At the rVV10 level, I4InY (C2/m) shows a formation energy per atom of -1.43 eV atom⁻¹.
At the AM05 level, CuPPtSe2 (Cmc21) (remark: doubtful: it includes the strain energy of another functional's geometry) shows a formation energy per atom of -0.38 eV atom⁻¹.
According to WC, WCo3AlCu (I4/mmm) (remark: doubtful: it includes the strain energy of another functional's geometry) has a formation energy per atom of -0.12 eV atom⁻¹.
According to RPA@r2SCAN, InIr2Ti (Fm-3m) has a formation energy per atom of -0.54 eV atom⁻¹.
According to PET-OMAD-S (machine-learned potential), AsMo4P7 (P3m1) has a formation energy per atom of -0.43 eV atom⁻¹.
At the r2SCAN level, B4TiW3 (Pmm2) shows a formation energy per atom of -0.61 eV atom⁻¹.
According to r2SCAN+D4, Al6PAs5 (C222) (remark: doubtful: it includes the strain energy of another functional's geometry) has a formation energy per atom of -0.63 eV atom⁻¹.
According to RPA@r2SCAN, BeHMgP (P3m1) has a formation energy per atom of -0.42 eV atom⁻¹.
At the r2SCAN level, C3Ta2Zr (P4/nmm) shows a formation energy per atom of -0.85 eV atom⁻¹.
At the OFR2 level, ZrTiGe2Si2 (C2) (remark: doubtful: it includes the strain energy of another functional's geometry) shows a formation energy per atom of -0.46 eV atom⁻¹.
At the rSCAN level, HgMg5O6 (P-3m1) (remark: doubtful: it includes the strain energy of another functional's geometry) shows a formation energy per atom of -2.54 eV atom⁻¹.
At the r2SCAN level, C4Ge3Ti (R3m) shows a formation energy per atom of 0.19 eV atom⁻¹.